DFT results

LAK ΔSCF on r2SCAN geometries predicts that a Zr atom (bonded to 5 O at 2.17 to 2.34 Å; bonded to the added O; 2.5 Å into the orthorhombic Hf0.5Zr0.5O2 from the electrode's outer plane that the polarization points towards) at interstitial O (1.4 Å outside the electrode's outer plane that the polarization points towards) in a stack of orthorhombic Hf0.5Zr0.5O2 between TiN(111) electrodes (remark: atoms' shifts narrowly missed their lab check; one small model of the interface; the stack's own moments are left out; without the defect, a final state screened by an electron from the metal, up to 1 eV under the poorly screened one) has a Zr 3d chemical shift relative to the same atom in the absence of the defect of 0.32 eV.
r2SCAN ΔSCF on HSE06 geometries predicts that a Zr atom (bonded to 1 H at 1.88 Å and 8 O at 2.11 to 2.62 Å; bonded to the added H; 4.0 Å into the orthorhombic Hf0.5Zr0.5O2 from the interface) at interstitial H (charge -1; 4.2 Å into the orthorhombic Hf0.5Zr0.5O2 from the interface) in a stack of o-phase Hf0.5Zr0.5O2(100) on an amorphous SiO2 layer (remark: atoms' shifts narrowly missed their lab check; one small model of the interface; the alloy is an ordered stand-in) has a Zr 3d core-level binding-energy shift relative to the mean line inside the defect-free orthorhombic Hf0.5Zr0.5O2 of -0.42 eV.
PBEsol ΔSCF on HSE06 geometries predicts that a Zr atom (bonded to 6 O at 2.04 to 2.32 Å; 2.3 Å from the defect's centre; 3.0 Å into the amorphous Hf0.5Zr0.5O2 from the SiO2/Hf0.5Zr0.5O2 interface nearest the channel's lower face) at an O vacancy (charge 0; 2.8 Å into the amorphous Hf0.5Zr0.5O2 from the SiO2/Hf0.5Zr0.5O2 interface nearest the channel's lower face) in a stack of Hf0.5Zr0.5O2/SiO2 on Si(001) (remark: atoms' shifts narrowly missed their lab check; one small model of the interface; without the defect, a final state kept from drawing electrons into an empty level; a final state kept from drawing electrons into an empty level) has a Zr 3d chemical shift relative to the same atom in the absence of the defect of -0.84 eV, a Zr 3d chemical shift due to initial-state effects, relative to the same atom in the defect-free system of -0.40 eV and a Zr 3d ΔBE, final-state part (with defect minus without, same atom) of -0.44 eV.
PBEsol ΔSCF on r2SCAN geometries gives a Cl atom occupying an O lattice site (Cl_O) in monoclinic ZrO2 (space group P21/c) (charge +3, on the O site with 3 Zr at 2.05 to 2.16 Å, atom: Zr with 6 O at 2.00 to 2.30 Å and 1 Cl at 2.50 Å, 2.4 Å from the defect) (remark: such values missed their lab check, which had only other elements; metastable, as the same atoms form a lower defect) a Zr 3d core-electron binding energy shift (ΔCEBE) relative to the pristine lattice of 0.68 eV.
PBEsol ΔSCF on r2SCAN geometries gives a vacancy–P defect pair (V_Zr–P_Si) in ZrSiO4 (space group I41/amd) (charge -1, atom: Zr with 7 O at 2.08 to 2.22 Å, 3.5 Å from the defect) (remark: such values missed their lab check, which had only other elements) a Zr 3d core-electron binding energy shift (ΔCEBE) relative to the pristine lattice of -0.06 eV.
r2SCAN ΔSCF on HSE06 geometries gives a Zr atom (bonded to 6 O at 2.06 to 2.22 Å; 2.2 Å from the defect's centre; 1.4 Å into the orthorhombic Hf0.5Zr0.5O2 from the interface) at an O vacancy (charge 0; at the interface) in a stack of o-phase Hf0.5Zr0.5O2(100) on an amorphous Al2O3 layer (remark: atoms' shifts narrowly missed their lab check; one small model of the interface; the alloy is an ordered stand-in) a Zr 3d core-level binding-energy shift relative to the mean line inside the defect-free orthorhombic Hf0.5Zr0.5O2 of -0.97 eV.